DFT results

## ferroelectric LiTaO3 (R3c), W on Ta's site
r2SCAN with HSE06 band edges results
zero phonon line (hole capture at charge 0): 4.30 eV
relaxation energy (hole capture at charge 0): 0.99 eV
mean phonon energy (hole capture at charge 0): 89 meV
emission peak if radiative (hole capture at charge 0): 3.31 eV
emission width at 300 K (hole capture at charge 0): 0.72 eV

## ordered GaSb₀.₂₅As₀.₇₅ (P-43m), Sb on the Ga site
HSE06 results
remark: further charges may be stable
zero phonon line (hole capture at charge +1): 0.50 eV
relaxation energy (hole capture at charge +1): 0.26 eV
mean phonon energy (hole capture at charge +1): 20 meV
lower bound on the Huang Rhys factor (hole capture at charge +1): 13.1
classical barrier to nonradiative capture (hole capture at charge +1): 0.05 eV

## LaMg2NbN4 (Pmn21), Nb on Mg's site
r2SCAN with HSE06 band edges results
zero phonon line (hole capture at charge +2): 2.36 eV
relaxation energy (hole capture at charge +2): 0.50 eV
mean phonon energy (hole capture at charge +2): 73 meV
emission peak if radiative (hole capture at charge +2): 1.87 eV
emission width at 300 K (hole capture at charge +2): 0.48 eV

## M-yttrium orthotantalate, W substituting for Ta
r2SCAN with HSE06 band edges results
remark: further charges may be stable
zero phonon line (hole capture at charge 0): 4.02 eV
relaxation energy (hole capture at charge 0): 0.96 eV
mean phonon energy (hole capture at charge 0): 84 meV
lower bound on the Huang Rhys factor (hole capture at charge 0): 11.4
classical barrier to nonradiative capture (hole capture at charge 0): 2.45 eV
emission peak if radiative (hole capture at charge 0): 3.06 eV

## NASICON-type RbSn₂(PO₄)₃, interstitial Sn
r2SCAN with HSE06 band edges results
remark: further charges may be stable
zero phonon line (hole capture at charge 0): 3.15 eV
relaxation energy (hole capture at charge 0): 1.11 eV
mean phonon energy (hole capture at charge 0): 68 meV
classical barrier to nonradiative capture (hole capture at charge 0): 0.93 eV
emission peak if radiative (hole capture at charge 0): 2.04 eV
emission width at 300 K (hole capture at charge 0): 0.70 eV

## cubic aluminium antimonide, Sb on the Al site
DD-RSH-CAM results
zero phonon line (hole capture at charge 0): 0.99 eV
relaxation energy (hole capture at charge 0): 0.15 eV
mean phonon energy (hole capture at charge 0): 29 meV
emission peak if radiative (hole capture at charge 0): 0.85 eV
emission width at 300 K (hole capture at charge 0): 0.21 eV

## 6H-Ba₄Ta₂O₉ (P6₃/m), W substituting for Ta
r2SCAN with HSE06 band edges results
remark: further charges may be stable
zero phonon line (hole capture at charge 0): 4.19 eV
relaxation energy (hole capture at charge 0): 1.05 eV
mean phonon energy (hole capture at charge 0): 69 meV
lower bound on the Huang Rhys factor (hole capture at charge 0): 15.3
classical barrier to nonradiative capture (hole capture at charge 0): 2.35 eV
emission peak if radiative (hole capture at charge 0): 3.14 eV

## lanthanum orthoantimonate (P2₁/c), W substituting for Sb
r2SCAN with HSE06 band edges results
remark: further charges may be stable
zero phonon line (hole capture at charge -1): 3.91 eV
relaxation energy (hole capture at charge -1): 1.87 eV
mean phonon energy (hole capture at charge -1): 40 meV
lower bound on the Huang Rhys factor (hole capture at charge -1): 46.4
classical barrier to nonradiative capture (hole capture at charge -1): 0.56 eV
emission peak if radiative (hole capture at charge -1): 2.04 eV

## barium hydride nitride (R-3m), Fe substituting for Ba
r2SCAN with HSE06 band edges results
zero phonon line (electron capture at charge +4): 1.05 eV
relaxation energy (electron capture at charge +4): 0.56 eV
mean phonon energy (electron capture at charge +4): 72 meV
lower bound on the Huang Rhys factor (electron capture at charge +4): 7.8
classical barrier to nonradiative capture (electron capture at charge +4): 0.11 eV

## α-GeTe (R3m), Al on Ge's site
DD-RSH-CAM results
zero phonon line (electron capture at charge 0): 0.32 eV
relaxation energy (electron capture at charge 0): 0.08 eV
emission peak if radiative (electron capture at charge 0): 0.23 eV
emission width at 300 K (electron capture at charge 0): 0.16 eV

## rock-salt calcia (Fm-3m), Co substituting for Ca
r2SCAN with HSE06 band edges results
zero phonon line (electron capture at charge +1): 3.56 eV
relaxation energy (electron capture at charge +1): 1.27 eV
mean phonon energy (electron capture at charge +1): 56 meV
lower bound on the Huang Rhys factor (electron capture at charge +1): 22.5
classical barrier to nonradiative capture (electron capture at charge +1): 1.04 eV
emission peak if radiative (electron capture at charge +1): 2.29 eV

## Ba₂VN₃ (Cmce), Ni substituting for vanadium
r2SCAN with HSE06 band edges results
zero phonon line (hole capture at charge 0): 1.58 eV
relaxation energy (hole capture at charge 0): 0.45 eV
mean phonon energy (hole capture at charge 0): 100 meV
emission peak if radiative (hole capture at charge 0): 1.14 eV
emission width at 300 K (hole capture at charge 0): 0.51 eV

## calcium ferrite-type strontium indium oxide, Co substituting for In, 4c position, (x, y, z) = (0.08, 0.25, 0.89)
r2SCAN with HSE06 band edges results
remark: further charges may be stable
zero phonon line (hole capture at charge 0): 1.75 eV
relaxation energy (hole capture at charge 0): 0.64 eV
mean phonon energy (hole capture at charge 0): 47 meV
lower bound on the Huang Rhys factor (hole capture at charge 0): 13.5
classical barrier to nonradiative capture (hole capture at charge 0): 0.48 eV
emission peak if radiative (hole capture at charge 0): 1.11 eV

## ordered Ga₀.₅Al₀.₅P (P-4m2), interstitial Al
r2SCAN with HSE06 band edges results
remark: further charges may be stable
zero phonon line (electron capture at charge +3): 1.39 eV
relaxation energy (electron capture at charge +3): 0.07 eV
emission peak if radiative (electron capture at charge +3): 1.32 eV
emission width at 300 K (electron capture at charge +3): 0.15 eV

## Sr₂GaNbO₆ (I4/m), W substituting for Nb
r2SCAN with HSE06 band edges results
remark: further charges may be stable
zero phonon line (hole capture at charge 0): 4.05 eV
relaxation energy (hole capture at charge 0): 0.99 eV
mean phonon energy (hole capture at charge 0): 84 meV
lower bound on the Huang Rhys factor (hole capture at charge 0): 11.8
classical barrier to nonradiative capture (hole capture at charge 0): 2.37 eV
emission peak if radiative (hole capture at charge 0): 3.06 eV

## bixbyite indium sesquioxide (Ia-3), Fe substituting for In, crystallographic site 8a located at 0, 0, 0
r2SCAN with HSE06 band edges results
zero phonon line (hole capture at charge 0): 1.38 eV

## brannerite-type zinc metavanadate, Mo substituting for vanadium
DD-RSH-CAM results
remark: further charges may be stable
zero phonon line (hole capture at charge 0): 3.09 eV
classical barrier to nonradiative capture (hole capture at charge 0): 0.76 eV
emission peak if radiative (hole capture at charge 0): 1.90 eV

## triclinic La₂W₂O₉, W monovacancy, Wyckoff 2i, at 0.22 0.94 0.27 in direct coordinates
r2SCAN with HSE06 band edges results
zero phonon line (hole capture at charge -2): 2.24 eV

## TaVO5 (P21/c), V on Ta's site, site 4e at 0.06 0.25 0.36
r2SCAN with HSE06 band edges results
zero phonon line (hole capture at charge -1): 2.63 eV
relaxation energy (hole capture at charge -1): 0.74 eV
mean phonon energy (hole capture at charge -1): 100 meV
lower bound on the Huang Rhys factor (hole capture at charge -1): 7.4
classical barrier to nonradiative capture (hole capture at charge -1): 1.21 eV
emission peak if radiative (hole capture at charge -1): 1.89 eV

## anatase titanium(IV) oxide, interstitial O
r2SCAN with HSE06 band edges results
remark: further charges may be stable
zero phonon line (electron capture at charge +3): 2.51 eV
relaxation energy (electron capture at charge +3): 1.02 eV
mean phonon energy (electron capture at charge +3): 87 meV
lower bound on the Huang Rhys factor (electron capture at charge +3): 11.8
classical barrier to nonradiative capture (electron capture at charge +3): 0.54 eV
emission peak if radiative (electron capture at charge +3): 1.49 eV

## fergusonite LuNbO4 (C2/c), W on Nb's site
r2SCAN with HSE06 band edges results
zero phonon line (hole capture at charge 0): 4.01 eV

## orthorhombic MgB₁₂C₂, interstitial H
r2SCAN with HSE06 band edges results
zero phonon line (hole capture at charge 0): 1.56 eV
relaxation energy (hole capture at charge 0): 0.28 eV
mean phonon energy (hole capture at charge 0): 74 meV
emission peak if radiative (hole capture at charge 0): 1.29 eV
emission width at 300 K (hole capture at charge 0): 0.36 eV

## BaAs₂O₆ (C2/c), interstitial Ba
r2SCAN with HSE06 band edges results
remark: further charges may be stable
zero phonon line (electron capture at charge +1): 2.51 eV
relaxation energy (electron capture at charge +1): 1.60 eV
mean phonon energy (electron capture at charge +1): 58 meV
lower bound on the Huang Rhys factor (electron capture at charge +1): 27.6
classical barrier to nonradiative capture (electron capture at charge +1): 0.13 eV
emission peak if radiative (electron capture at charge +1): 0.91 eV

## stannite Cu₂HgSiTe₄ (I-42m), Cr substituting for Cu
HSE06 results
zero phonon line (electron capture at charge +1): 0.65 eV
emission peak if radiative (electron capture at charge +1): 0.55 eV

## MgCdTe2 (Cm), interstitial Cd
r2SCAN+rVV10 with HSE06 band edges results
remark: further charges may be stable
zero phonon line (hole capture at charge 0): 1.56 eV
relaxation energy (hole capture at charge 0): 0.25 eV
mean phonon energy (hole capture at charge 0): 20 meV
emission peak if radiative (hole capture at charge 0): 1.31 eV
emission width at 300 K (hole capture at charge 0): 0.27 eV

## galena (lead sulphide) (Fm-3m), Pb on the S site
HSE06 results
zero phonon line (hole capture at charge -1): 0.46 eV
relaxation energy (hole capture at charge -1): 0.31 eV
mean phonon energy (hole capture at charge -1): 17 meV
lower bound on the Huang Rhys factor (hole capture at charge -1): 18.2
classical barrier to nonradiative capture (hole capture at charge -1): 0.02 eV

## Zn₂BeO₃ (Imm2), vanadium substituting for Zn
r2SCAN with HSE06 band edges results
remark: further charges may be stable
zero phonon line (hole capture at charge +1): 1.83 eV

## cadmium monoxide (Fm-3m), Ni substituting for Cd
HSE06 results
remark: further charges may be stable
zero phonon line (electron capture at charge +2): 0.49 eV
relaxation energy (electron capture at charge +2): 1.22 eV
mean phonon energy (electron capture at charge +2): 48 meV
lower bound on the Huang Rhys factor (electron capture at charge +2): 25.2
classical barrier to nonradiative capture (electron capture at charge +2): 0.11 eV

## ferroelectric orthorhombic hafnium dioxide, W substituting for Hf
r2SCAN with HSE06 band edges results
remark: further charges may be stable
zero phonon line (hole capture at charge +1): 3.11 eV
relaxation energy (hole capture at charge +1): 0.90 eV
mean phonon energy (hole capture at charge +1): 72 meV
lower bound on the Huang Rhys factor (hole capture at charge +1): 12.5
classical barrier to nonradiative capture (hole capture at charge +1): 1.37 eV
emission peak if radiative (hole capture at charge +1): 2.21 eV

## ordered Zr₀.₅Ti₀.₅O₂ (P2/c), Fe substituting for Zr
r2SCAN with HSE06 band edges results
remark: further charges may be stable
zero phonon line (electron capture at charge +3): 3.19 eV
relaxation energy (electron capture at charge +3): 0.68 eV
mean phonon energy (electron capture at charge +3): 67 meV
classical barrier to nonradiative capture (electron capture at charge +3): 2.31 eV
emission peak if radiative (electron capture at charge +3): 2.51 eV
emission width at 300 K (electron capture at charge +3): 0.54 eV

## Ba₇Zr(BO₃)₆ (R-3), Nb substituting for Zr
r2SCAN with HSE06 band edges results
remark: further charges may be stable
zero phonon line (hole capture at charge 0): 3.46 eV
classical barrier to nonradiative capture (hole capture at charge 0): 1.13 eV
emission peak if radiative (hole capture at charge 0): 2.29 eV

## zinc-blende cadmium(II) sulfide (F-43m), interstitial Cr
DD-RSH-CAM results
remark: further charges may be stable
zero phonon line (hole capture at charge +1): 1.77 eV
relaxation energy (hole capture at charge +1): 0.56 eV
mean phonon energy (hole capture at charge +1): 31 meV
emission peak if radiative (hole capture at charge +1): 1.20 eV
emission width at 300 K (hole capture at charge +1): 0.42 eV